First-principles data

At the GGA-PBEsol level, Cu2SOH2 (space group Pmn2_1) (remark: doubtful) shows a hole mass (harmonic mean over directions) of 0.966 m_e.